Calculated properties

Formula	Symmetry	Theory	Absorption cross section per unit volume of a small sphere in water from 400 to 700 nm [μm²/μm³]	Absorption cross section per unit volume of a small sphere in water from 700 to 1350 nm [μm²/μm³]
Ba₃In₂Sb₄	C2/m	r2SCAN+rVV10	11	1.9